DFT results

1. trigonal C$_4$MoSi$_2$Ta(11$\bar{2}$0) (P3m1, trigonal), film thickness 7.8 Å: rev-vdW-DF2 (remark: doubtful: it includes the strain energy of another functional's geometry) specific surface energy 2.33 J m⁻²
2. monoclinic In$_5$MgNi$_6$(100) (C2/m, monoclinic), film thickness 19.6 Å: PBEsol specific surface energy 1.16 J m⁻²
3. orthorhombic Ni$_5$Ru(010) (Pmmn, orthorhombic), film thickness 3.7 Å: PBEsol specific surface energy 2.59 J m⁻²
4. tetragonal Al$_2$LaY(110) (P4/mmm, tetragonal), film thickness 15.5 Å: vdW-DF3-opt1 (remark: doubtful: it includes the strain energy of another functional's geometry) specific surface energy 1.17 J m⁻²